Calculated properties

Q: What does hybrid DFT (HSE06) give for CdAl2O4 in Imma (+4.5% biaxial strain in the (001) plane)?
A: The calculated lowest direct band-gap energy E_dir is 3.401 eV, the harmonic mean of the directional hole effective masses is 1.046 m_e, the E(ε) − E(0) is 31.89 meV/atom and the direction-averaged in-plane stress σ_ip (positive for tension) is 9.987 GPa.

Task: estimate the hybrid DFT (HSE06) result for orthorhombic AlAgO₂ in Pna2₁, orthorhombic ((001) in-plane biaxial strain of +0.5%).
Answer: calculated lowest direct band-gap energy E_dir 2.651 eV and median energy of optical excitations 10.01 eV

Task: estimate the r2SCAN+D3(BJ) result for triclinic C₂₄H₂₀ClNO₂Se₂ in P-1, triclinic.
Answer: calculated lowest direct band-gap energy E_dir 1.041 eV

Task: estimate the HSE06+D3 result for C4H9PO4S in Pc.
Answer: calculated lowest direct band-gap energy E_dir 5.491 eV

Q: What does hybrid DFT (HSE06) give for tetragonal Zr₃Sr₄O₁₀ in I4/mmm, tetragonal (+2% axial strain along [110] at fixed cross-section)?
A: The calculated lowest direct band-gap energy E_dir is 5.032 eV.

Task: estimate the DFT-PBEsol result for trigonal PtAgCsF₆ in P312, trigonal (in the unit cell of RbAgPtF₆).
Answer: calculated lowest direct band-gap energy E_dir 2.108 eV

Task: estimate the hybrid DFT (HSE06) result for monoclinic Pb₂BaCs₂Te₄ in C2/m, monoclinic (+2.4% shear, axes [001] and [010]).
Answer: calculated lowest direct band-gap energy E_dir 1.428 eV, harmonic mean of the directional hole effective masses 0.949 m_e, E(ε) − E(0) 0.443 meV/atom and σ_shear 0.132 GPa

Task: estimate the HSE06@PBE result for trigonal Mo₂W₂Se₃Te₅ in P3m1, trigonal (biaxially strained by -4.5% in the (0001) plane, cell otherwise fixed).
Answer: calculated lowest direct band-gap energy E_dir 1.286 eV

Task: estimate the r2SCANh result for rhombohedral Cd₃HgSe₂Te₂ in R3m, rhombohedral ((10-10) in-plane biaxial strain of -3%).
Answer: calculated lowest direct band-gap energy E_dir 0.652 eV

Task: estimate the GW (G0W0 from HSE06) result for B2Al4As5P in P3m1.
Answer: calculated lowest direct band-gap energy E_dir 1.398 eV

Task: estimate the hybrid DFT (HSE06) result for a two-dimensional crystal of W₂S₃Te.
Answer: calculated lowest direct band-gap energy E_dir 2.150 eV

Q: What does DFT-PBEsol give for monoclinic Bi₄Sc₂Ba₃ in C2/m, monoclinic ((100) in-plane biaxial strain of +1.5%)?
A: The calculated lowest direct band-gap energy E_dir is 0.336 eV.

Task: estimate the DFT-PBEsol result for orthorhombic Ag₃AsS₄ in Pmn2₁, orthorhombic (under 2 GPa).
Answer: calculated lowest direct band-gap energy E_dir 0.555 eV

Q: What does rev-vdW-DF2 give for orthorhombic GaAlAu₂Se₄ in I222, orthorhombic?
A: The calculated lowest direct band-gap energy E_dir is 0.682 eV.

Q: What does rev-vdW-DF2 give for Mo2VReS8 in Imm2?
A: The calculated lowest direct band-gap energy E_dir is 1.150 eV.

Q: What does hybrid DFT (HSE06) give for trigonal B₄P₃As in P3m1, trigonal (+1.2% shear, axes [11-20] and [1-100])?
A: The calculated lowest direct band-gap energy E_dir is 3.257 eV.

Task: estimate the hybrid DFT (HSE06) result for rhombohedral GaIn₆Sb₇ in R3, rhombohedral.
Answer: calculated lowest direct band-gap energy E_dir 0.307 eV

Task: estimate the hybrid DFT (HSE06) result for trigonal InWO₄ in P-3m1, trigonal ((10-10) in-plane biaxial strain of -1%).
Answer: calculated lowest direct band-gap energy E_dir 5.074 eV, E(ε) − E(0) 0.903 meV/atom and direction-averaged in-plane stress σ_ip (positive for tension) -0.531 GPa

Q: What does hybrid DFT (HSE06) give for orthorhombic CaLi₂PH in Cmcm, orthorhombic?
A: The calculated lowest direct band-gap energy E_dir is 2.411 eV.

Task: estimate the HLE17 result for Ni4SnSiO8 in F-43m (spins up-up-down-down).
Answer: calculated lowest direct band-gap energy E_dir 2.020 eV

Task: estimate the vdW-DF3-opt2 result for tetragonal HfSi₅N₈ in I-4, tetragonal.
Answer: calculated lowest direct band-gap energy E_dir 3.412 eV

Task: estimate the RS-DDH result for Cs2Hg2Br2I3Cl in Pm (+1.6% uniaxial strain along [001]) (remark: doubtful: the cell may not be fully relaxed).
Answer: calculated lowest direct band-gap energy E_dir 4.069 eV

Task: estimate the B3LYP result for tetragonal Au₂KP in I-42d, tetragonal ((001) in-plane biaxial strain of +1.5%).
Answer: calculated lowest direct band-gap energy E_dir 2.058 eV

Q: What does DFT (r2SCAN) give for In2Te3 in I41md?
A: The calculated lowest direct band-gap energy E_dir is 1.669 eV.
When In2Te3 (F-43m) is measured, the smallest direct gap is 1.14 eV (298 K).

Task: estimate the HSE06+D3 result for rhombohedral H₆SeSBr₂ in R3m, rhombohedral ((0001) in-plane biaxial strain of -1%).
Answer: calculated lowest direct band-gap energy E_dir 5.604 eV and harmonic mean of the directional hole effective masses 0.786 m_e

Task: estimate the evGW0@r2SCAN result for C6Br4O6Ru2 in C2/m (at 2 GPa).
Answer: calculated lowest direct band-gap energy E_dir 4.959 eV

Q: What does M06-2X give for rhombohedral Al₂Bi₂BaO₇ in R32, rhombohedral (-3% axial strain along [0001] at fixed cross-section)?
A: The calculated lowest direct band-gap energy E_dir is 7.530 eV.

Q: What does hybrid DFT (HSE06) give for rhombohedral Ag₆SeO₆ in R-3, rhombohedral ((11-20) in-plane biaxial strain of +2%)?
A: The calculated lowest direct band-gap energy E_dir is 1.307 eV, the E(ε) − E(0) is 1.987 meV/atom and the direction-averaged in-plane stress σ_ip (positive for tension) is 1.268 GPa.

Q: What does hybrid DFT (HSE06) give for cubic Li₆PO₅I in F-43m, cubic (biaxially strained by +3% in the (001) plane, cell otherwise fixed)?
A: The calculated lowest direct band-gap energy E_dir is 6.621 eV, the E(ε) − E(0) is 7.831 meV/atom and the direction-averaged in-plane stress σ_ip (positive for tension) is 3.830 GPa.

Task: estimate the HSE06+D3 result for triclinic C₃H₅N₉ in P-1, triclinic ((001) in-plane biaxial strain of +1.5%).
Answer: calculated lowest direct band-gap energy E_dir 4.805 eV, E(ε) − E(0) 0.280 meV/atom and direction-averaged in-plane stress σ_ip (positive for tension) 0.565 GPa

Task: estimate the evGW0@PBEsol result for rhombohedral AuK₅As₂ in R-3m, rhombohedral.
Answer: calculated lowest direct band-gap energy E_dir 1.903 eV

Task: estimate the B1WC result for trigonal InGeP in P3m1, trigonal ((0001) in-plane biaxial strain of +1.5%).
Answer: calculated lowest direct band-gap energy E_dir 0.623 eV